First-principles data

With rVV10, we obtain for MgSc₂S₄ thiospinel a conduction-band effective mass of 0.52 m0. Calculations on H₃TeCCl₃ [P2₁/c] (under uniaxial strain of -2% in the [010] direction) with rev-vdW-DF2 yield a strain-induced change in total energy of 0.238 meV/atom and a σ (uniaxial, tension positive) of -0.139 GPa. Calculations on a sheet of tin sulfide (SnS₂) with WC+SOC yield a harmonic mean of the directional hole effective masses of 0.451 m0. Calculations on Cr4GaSiC2 [P-6m2] with PET-OMat-S (machine-learned potential) yield a G_VRH of 106.9 GPa, a modulus of elasticity (Hill average) of 268.4 GPa, a c11 of 304.8 GPa, a c12 of 98.94 GPa, a c13 of 130.9 GPa and a c33 of 321.0 GPa. With PET-OMat-S (machine-learned potential), we obtain for LaPdCu4 [R3m] (at 6 GPa) an average volume per atom of 15.4 Å³/atom. With WC, we obtain for YScAlN3 [Imm2] (remark: doubtful) a conduction-band effective mass of 0.28 m0. With GGA-PBEsol, we obtain for a sheet of Bi₃SbTe₆ a harmonic mean of the directional hole effective masses of 0.442 m0. With GGA-PBE, we obtain for copper bismuth antimonide (Cu₂BiSb) [P-6m2] ((0001) biaxial strain, ε_∥ = -3%, ε_⊥ = 0) an average DOS within approximately ±0.2 eV of the Fermi level of 0.399 states/eV per atom and an average v_F of 8.152 10⁵ m/s.